DFT results

Compound; System; Method; Remark; Net spin moment (charge state +1) [μB]; Length of the H atom's shortest bond, to N (charge state +1) [Å]; Intrinsic atomic orbital (IAO) charge of the H atom (charge state +1) [e]
interstitial H near the interface of nitrided SiO2 on 4H-SiC(11-20); 2.1 Å into the amorphous SiO2 from interface 1, bonded to 1 N at charge +1, bonded to 1 Si at charge -1; HSE06; "one site in one model; its depth differs with its charge"; 0.00; 1.032; 0.32